compound	case	method	q_Bader of the reacting As atom at the TS [e]	q_Bader of the reacting In atom at the TS [e]	q_Bader of the reacting Zn atom at the TS [e]	q_Bader of the reacting C atom at the TS [e]
clean InAs (110)	reaction Zn(CH3)2(g) → ZnCH3* + CH3* (dissociative adsorption; ZnCH3 goes to the As atom and CH3 to the In atom) at two bonded surface atoms (bare In and bare As), lateral cell area of 1.57 nm²	r2SCAN+rVV10	-0.88	0.91	0.68	-0.41